At the r²SCAN level, S substituting for O (6-fold site) in tetragonal SrTiO3 (space group I4/mcm) (1 in 24) shows a lattice parameter along the a axis of 5.515 angstrom, a cell length c of 8.099 angstrom, a ⟨dNN⟩ (dopant site, 2-fold coordination) of 2.296 angstrom and a lattice volume change on a per-atom basis of 3.341 %.